DFT results

tetragonal CoAl<sub>5</sub> (P4/mmm) / PBEsol / elastic tensor component C<sub>33</sub> 166.6 GPa / elastic tensor component C<sub>44</sub> 34.87 GPa / Drude plasma energy ħω_p averaged over directions 6.535 eV / in-plane Drude plasma frequency 7.014 eV / intraband plasma frequency ω<sub>p</sub> (E ∥ c) 5.454 eV / direction-averaged ρλ 9.658 10⁻¹⁶ Ω m²
Si2CGe (P-4m2), at 7.5 GPa / PBEsol / basal-plane resistivity scaling figure of merit (ρ<sub>0λ</sub>) 15.41 10⁻¹⁶ Ω m² / ρ × λ parallel to the c axis 43.05 10⁻¹⁶ Ω m²